Computed values

Ti2PdCoSi4 (Pm) was studied in PBE, where its electronic density of states near the Fermi level (within about 0.2 eV) equals 0.370 states/eV per atom. Within PBE+D3(BJ), TaSnS3Se (P3m1, #156) is found to have an electronic density of states near the Fermi level (within about 0.2 eV) of 0.340 states/eV per atom. Within LDA, Sn2CS2 (I4/mmm) is found to have an electronic density of states near the Fermi level (within about 0.2 eV) of 0.280 states/eV per atom. WPt (P4/mmm, #123) was studied in r2SCAN, where its electronic density of states near the Fermi level (within about 0.2 eV) equals 0.653 states/eV per atom and its average vF equals 4.936 10⁵ m/s. Within optB88-vdW, LiScMn2O4 (P4/mmm, #123) (remark: not the ground state) is found to have an electronic density of states near the Fermi level (within about 0.2 eV) of 0.294 states/eV per atom, a spin polarization P close to the Fermi level of -61.39 % and a maximum local spin moment of 3.027 μB. CoPt2NiSi4 (Pm) was studied in PBE, where its electronic density of states near the Fermi level (within about 0.2 eV) equals 0.265 states/eV per atom. Within PBE, MoRuN2 (P63/mmc) is found to have an electronic density of states near the Fermi level (within about 0.2 eV) of 0.769 states/eV per atom. Pd2GeSi (Pmn2_1, #31) (-2% isotropic strain within the (010) plane) was studied in PBEsol, where its electronic density of states near the Fermi level (within about 0.2 eV) equals 0.230 states/eV per atom, its strain-induced change in total energy equals 7.857 meV per atom and its average in-plane stress (tensile positive) equals -4.155 GPa.